We ran DFT (PBEsol) on Fe3CoPtNi7 (Pmmm) (-1% biaxial strain in the (001) plane) and found that its calculated band gap is 0.00 eV.
When Hf3NbC2Si2 (P3m1) (+3% uniaxial strain along [1-100]) is calculated with DFT (PBEsol), the calculated band gap is 0.00 eV.
We ran optB88-vdW on BiGaCl6 (R-3) and found that its calculated band gap is 2.44 eV.
When ScHf2N (No. 194) is calculated with hybrid DFT (HSE06), the calculated band gap is 0.00 eV.
We ran OFR2 on Pt4ZrHfTi2La2 (No. 21) and found that its calculated band gap is 0.00 eV.
We ran rev-vdW-DF2 on HfTiSe2Te2 (P3m1) and found that its calculated band gap is 0.00 eV.
We ran BLYP on PbAl2MgO6 (No. 146) and found that its calculated band gap is 1.53 eV.
When PbMg2Se2Te (No. 36) (keeping the Mg2CdSe2Te lattice) is calculated with PBE0, the calculated band gap is 2.90 eV.